formula & case & theory & lowest osmium–oxido Wiberg bond order & highest Wiberg bond index between osmium and an oxo oxygen & osmium–hydroxo Wiberg bond order (WBO) \\
\hline
[OsO$_4$(OH)$_2$]2− in water & S = 0 state in a distorted octahedral environment & ωB97M-V/SMD//B3LYP-D4 with no outer waters & 1.18 & 1.29 & 0.37 \\